Simulation summary

compound	space group	case	functional	result
La5In3	C2/c	-	r2SCAN	lattice parameter a 14.41 Å; b-axis lattice constant 12.95 Å; lattice parameter c 6.322 Å
Na₂MgIrO₄	P2/m, #10	N replacing O (6-fold site), dopant: N, 12.5%	r2SCAN	lattice parameter a 5.254 Å; b-axis lattice constant 3.144 Å; lattice parameter c 5.569 Å; average distance from the dopant site to its 6 nearest neighbors 2.263 Å; relative change in volume per atom 1.573 %
Ca₂RuAgO₆	R3, #146	-	r2SCAN	lattice parameter a 5.606 Å; lattice parameter c 13.82 Å
ordered In₀.₅Ga₀.₅As₀.₅Sb₀.₅	P3m1, #156	-	r2SCAN	lattice parameter a 4.316 Å; lattice parameter c 7.112 Å